First-principles data

perovskite TlCrO3 | r2SCAN+U | Tl 6s orbital occupancy per atom 0.8 | normalized first moment of the occupied Tl 6s projected density of states about the VBM -5.83 eV | Tl 6p orbital occupancy per atom 0.7 | normalized first moment of the occupied Tl 6p projected density of states about the VBM -3.87 eV | Cr 3d orbital occupancy per atom 4.1 | normalized first moment of the occupied Cr 3d projected density of states about the VBM -2.25 eV
Ca3AuSn3 (C2/m) | DFT-r2SCAN | minimum gold–tin bond distance d_min 2.75 Å | smallest tin–tin separation d_min 2.89 Å | minimum calcium–tin bond distance d_min 3.21 Å | minimum calcium–gold bond distance d_min 3.27 Å
double perovskite Ba2LuSbO6 | DFT-r2SCAN | linear pressure coefficient of E_g 79.2 meV/GPa | calculated band gap volume deformation potential -11.8 eV | calculated derivative of the smallest direct gap with respect to ln V -11.8 eV | bulk modulus 149 GPa
monoclinic Cu2Ru3O8 (C2/m) | r2SCAN+U | E_hull 117 meV/atom | density 6.51 g/cm³
TlWOCl4 (C2/m) | r2SCAN+U+rVV10 | O 2p orbital occupancy per atom 4.8 | normalized first moment of the occupied O 2p projected density of states about the VBM -4.87 eV | Cl 3p orbital occupancy per atom 5.3 | normalized first moment of the occupied Cl 3p projected density of states about the VBM -2.85 eV
triclinic LuPSe4 (P-1) | r2SCAN+rVV10 shifted to the HSE06 gap | long-wavelength limit of the optical refractive index n_∞ 2.56 | high-frequency relative permittivity 6.55 | refractive index at 589 nm 2.79 | long-wavelength birefringence 0.236 | 589 nm birefringence 0.310 | direct absorption edge (α = 1 μm⁻¹) 2.38 eV
tetragonal FeCo3Al4 (P4/mmm) | DFT-r2SCAN | Fe 3d partial density of states at the Fermi level per eV per Fe atom 0.53 | Co 3d partial density of states at the Fermi level per eV per Co atom 0.23 | Al 3p partial density of states at the Fermi level per eV per Al atom 0.087
tetragonal Pt8Ga (I4/mmm) | DFT-r2SCAN | calculated band gap E_g 0.00 eV